Calculated properties

At the DD-PBE0 on HSE06 geometries level, W at an interstitial site in 4H-SiC (4H polytype, charge +1, spin 1/2, about C3v symmetry, nucleus: W with 6 C at 2.19 to 2.31 Å and 6 Si at 2.21 to 2.55 Å, part of the defect and with the most spin) (remark: transition-metal guests' couplings missed their lab check; much of the isotropic part may be the PAW potential's error; the PAW potential made test molecules' isotropic parts too large; the orbital term is left out, and may be large; the isotropic part lacks core polarization) shows an isotropic hyperfine parameter a for ¹⁸³W of -94.8 MHz.